| Formula | Case | Method | Remark | Isotropic ⁶⁹Ga hyperfine coupling [MHz] | Principal ⁶⁹Ga hyperfine value (smallest in size) [MHz] | Principal ⁶⁹Ga hyperfine value (middle in size) [MHz] | Principal ⁶⁹Ga hyperfine value (largest in size) [MHz] |
|---|---|---|---|---|---|---|---|
| glassy Ga2O3 | Ga atom (neighbours O at 1.86, 1.86, 1.89 and 1.90 Å; nearest metal Ga at 2.90 Å; 2.35 Å from the defect) at interstitial H (charge 0; as a hydroxyl; nearest metals Ga at 2.4 Å, Ga at 2.6 Å, Ga at 2.6 Å, Ga at 3.2 Å and Ga at 3.2 Å) | DFT-r2SCAN | not checked against measurements; a learned potential made the glass; this method's Ga and In couplings were 30 to 70% too small in two measured radicals; the isotropic part lacks core polarization; this form is never the stable one in HSE06 | 78.0 | 75.9 | 76.7 | 81.5 |
| amorphous InGaZnO4 of low density (5.24 g/cm³) | Ga atom (neighbours O at 1.84, 1.85, 1.89 and 1.97 Å; nearest metal In at 3.06 Å; 1.76 Å from the defect) at an O vacancy (charge +1; the missing O was bonded to 2 Ga and 1 Zn; nearest metals Ga at 1.8 Å, Ga at 1.8 Å, Zn at 2.2 Å, Ga at 3.2 Å and In at 3.4 Å) | HSE06 on r²SCAN geometries | not checked against measurements; a learned potential made the glass; this method's Ga and In couplings were 30 to 70% too small in two measured radicals; the isotropic part lacks core polarization; this form is never the stable one in HSE06 | 317 | 295 | 297 | 358 |
| amorphous gallium zinc oxide with an atomic Ga:Zn ratio of 2:1 | Ga atom (neighbours O at 1.82, 1.84, 1.86 and 1.90 Å; nearest metal Zn at 2.82 Å; 3.23 Å from the defect) at an O vacancy (charge +1; the missing O was bonded to 2 Ga and 1 Zn; nearest metals Zn at 1.6 Å, Ga at 1.7 Å, Ga at 2.7 Å, Ga at 3.2 Å and Ga at 3.5 Å) | DFT-r2SCAN | not checked against measurements; a learned potential made the glass; this method's Ga and In couplings were 30 to 70% too small in two measured radicals; the isotropic part lacks core polarization; this form is never the stable one in HSE06 | -28.7 | -27.9 | -28.4 | -29.8 |
| amorphous gallium zinc oxide with an atomic Ga:Zn ratio of 1:1 | Ga atom (neighbours O at 1.83, 1.83 and 1.86 Å; nearest metal Ga at 2.83 Å; 4.89 Å from the defect) with the most spin in its sphere at an O vacancy holding one H (charge 0; as H on metal; the missing O was bonded to 2 Ga and 1 Zn; nearest metals Zn at 1.9 Å, Ga at 1.9 Å, Ga at 2.3 Å, Zn at 3.3 Å and Ga at 3.3 Å) | DFT-r2SCAN | not checked against measurements; a learned potential made the glass; this method's Ga and In couplings were 30 to 70% too small in two measured radicals; the isotropic part lacks core polarization; this form is never the stable one in HSE06 | 1009 | 944 | 947 | 1135 |
| amorphous gallium zinc oxide with an atomic Ga:Zn ratio of 5:1 | Ga atom (neighbours O at 1.90, 1.91 and 1.94 Å; H at 1.88 Å; nearest metal Zn at 2.77 Å; 1.88 Å from the defect) with the most spin in its sphere at an O vacancy holding one H (charge 0; as H on metal; the missing O was bonded to 3 Ga; nearest metals Ga at 1.8 Å, Ga at 1.9 Å, Ga at 2.8 Å, Ga at 2.9 Å and Zn at 3.4 Å) | DFT-r2SCAN | not checked against measurements; a learned potential made the glass; the structure isn't a minimum in HSE06; this method's Ga and In couplings were 30 to 70% too small in two measured radicals; the isotropic part lacks core polarization; this form is never the stable one in HSE06 | 1846 | 1791 | 1796 | 1952 |
| amorphous mixed oxide of indium, gallium and zinc in the atomic proportions 1:4:1 | Ga atom (neighbours O at 1.84, 1.84, 1.89 and 2.08 Å; nearest metal Ga at 2.89 Å; 2.14 Å from the defect) at an O vacancy (charge +1; the missing O was bonded to 1 In, 1 Ga and 1 Zn; nearest metals In at 2.0 Å, Ga at 2.1 Å, Zn at 2.2 Å, Ga at 3.3 Å and Ga at 3.7 Å) | LAK on r²SCAN geometries | not checked against measurements; a learned potential made the glass; the isotropic part lacks core polarization; this form is never the stable one in HSE06 | 141 | 128 | 129 | 166 |
| amorphous indium gallium oxide with an atomic In:Ga ratio of 1:5 | Ga atom (neighbours O at 1.86, 1.87, 1.88 and 1.92 Å; nearest metal Ga at 3.01 Å; 2.22 Å from the defect) at an O vacancy (charge +1; the missing O was bonded to 1 In and 3 Ga; nearest metals Ga at 1.9 Å, Ga at 2.2 Å, Ga at 2.3 Å, In at 2.5 Å and Ga at 3.4 Å) | HSE06 on r²SCAN geometries | not checked against measurements; a learned potential made the glass; this method's Ga and In couplings were 30 to 70% too small in two measured radicals; the isotropic part lacks core polarization; this form is never the stable one in HSE06 | 181 | 172 | 173 | 199 |